Simulation summary

gas-phase dissociative ionization e⁻ + Ti(NMe2)2(OH) → Ti(NMe2)2⁺ + OH + 2 e⁻ / r²SCAN-D4//ωB97X-D3(BJ) (remark: not checked against measurements) / minimum energy thermochemically required for the reaction at 0 K 10.95 eV
the gas-phase dissociative ionization e⁻ + WO2Cl → WO2⁺ + Cl + 2 e⁻ / B2GP-PLYP-D3(BJ)//ωB97X-D3(BJ) (remark: not checked against measurements) / minimum energy thermochemically required for the reaction at 0 K 13.48 eV
gas-phase ion-pair formation e⁻ + MgCl(OtBu) → MgCl⁻ + OtBu⁺ (rearranged) + e⁻ / ωB97M-V//ωB97X-D3(BJ) (remark: not checked against measurements) / minimum energy thermochemically required for the reaction at 0 K 8.36 eV
H⁻ + Ag channel in DEA to gaseous AgH / B2GP-PLYP-D3(BJ)//ωB97X-D3(BJ) (remark: not checked against measurements) / minimum energy thermochemically required for the reaction at 0 K 1.65 eV